compound, space group, system, functional, remark, result
Y2Sc2AlN5, "R-3m, No. 166", -, WC, doubtful: the gap is so narrow that the bands may be crossed or inverted, theoretical energy band gap 0.13 eV
Ca3AlN3, "P4/mmm, No. 123", "ε_[001] = +1%, uniaxial", r2SCAN, -, avg. transverse strain εT -0.275 %
Cs2NaIrCl6, "Fm-3m, No. 225", -, r2SCAN, without LO-TO splitting, highest-frequency Γ mode without LO–TO splitting 327 cm⁻¹
In3Al2NSb4, "R3m, No. 160", -, PET-OMat-S (machine-learned potential), without LO-TO splitting, highest-frequency Γ mode without LO–TO splitting 678 cm⁻¹
Zr6Zn4InSn, "I4/mmm, No. 139", -, r2SCAN, -, theoretical energy band gap 0.00 eV
MgCuP, P63mc, -, SevenNet-l3i5 (machine-learned potential), -, C44 34.45 GPa; polycrystalline Poisson's ratio ν (Hill average) 0.343; longitudinal sound velocity vl (polycrystalline) 5.519 km/s; aggregate shear-wave velocity VS 2.698 km/s; θD from elastic constants 363.8 K
TaSi4GeC4, "Cm, No. 8", -, r2SCAN, -, D_calc 5.444 g/cm^3; mean nearest-neighbour (NN) spacing 1.941 Å; lattice parameter a 17.21 Å; length of lattice vector b 3.139 Å; lattice parameter c 4.837 Å; β (conventional cell) 104.8 deg
In3GaPAs3, "P3m1, No. 156", -, r2SCAN, -, lattice parameter a 4.195 Å; lattice parameter c 13.84 Å; D_calc 5.274 g/cm^3; mean nearest-neighbour (NN) spacing 2.545 Å
Ge13C, I-4m2, "+2% biaxial strain in the (001) plane, other dimensions held", PET-OMAD-S (machine-learned potential), -, ΔE vs. the undeformed cell 8.045 meV atom⁻¹; avg. in-plane stress (+ = tension) 2.981 GPa
MgHfN2, I41/amd, -, HSE06, -, enthalpy of formation -1.63 eV per atom
TaNbRu3Co3, "P4mm, No. 99", -, rSCAN, -, enthalpy of formation -0.07 eV per atom
MnTl12, "Im-3, No. 204", -, r2SCAN, -, electronic density of states near the Fermi level (within about 0.4 eV) 0.517 states/eV per atom; electron spin polarization in an energy window around EF -9.35 %; VRH shear modulus G 5.05 GPa; E_VRH 14.38 GPa; C11 39.81 GPa; C12 27.85 GPa
SrNiIn3, Fmm2, -, r2SCAN, -, average volume per atom 24.4 Å³ per atom
NiGeO3, "R3c, No. 161", -, PET-OMat-S (machine-learned potential), not the ground state, average volume per atom 9.8 Å³ per atom
MgBeSe2, "P-4m2, No. 115", -, r2SCAN, doubtful: the cell and its end members may not have kept one structure, mixing enthalpy with respect to F-43m MgSe and F-43m BeSe 75.11 meV atom⁻¹
LuIr, "P6_3/mmc, No. 194", "uniaxial strain ∥ [0001]: +2.4%, transverse dimensions constant", AM05, -, "electronic density of states near the Fermi level (within about 0.2 eV) 0.972 states/eV per atom; Fermi velocity averaged over the Fermi surface 3.455 10⁵ m/s; ΔE vs. the undeformed cell 8.202 meV atom⁻¹; uniaxial stress (+ tensile, − compressive) 4.950 GPa"
half-Heusler NbCoGe, -, -, PBEsol, -, average volume per atom 15.0 Å³ per atom
Zn3SSe2, "I-4m2, No. 119", -, PET-MAD-S 1.6+D3(BJ) (machine-learned potential), -, average volume per atom 21.3 Å³ per atom
ordered Ge0.25Si0.75, "R3m, No. 160", "(0001) biaxial strain, ε = +0.8%", PBEsol, -, ΔE vs. the undeformed cell 1.660 meV atom⁻¹; avg. in-plane stress (+ = tension) 1.608 GPa
Cu2ZnGeSe3Te, "Cm, No. 8", constrained to the Cu2CdGeSe3Te lattice, PBEsol, -, lowest Γ-point phonon frequency excluding acoustic modes (imaginary reported as negative) 60.68 cm⁻¹
RhAsSe, P213, at 5 GPa, r2SCAN+D3(BJ), -, static εr 21.6
Au2AgZn, "P4/mmm, No. 123", -, SOGGA, -, electronic density of states near the Fermi level (within about 0.2 eV) 0.274 states/eV per atom; VRH shear modulus G 28.09 GPa; E_VRH 79.40 GPa; C11 176.4 GPa; C12 130.7 GPa; C13 149.3 GPa
chalcopyrite MgSnP2, -, "ε_[110] = +1.2%, uniaxial", r2SCAN, -, average volume per atom 25.1 Å³ per atom
Al2B3P4Sb, "R3m, No. 160", -, r2SCAN, -, average volume per atom 16.5 Å³ per atom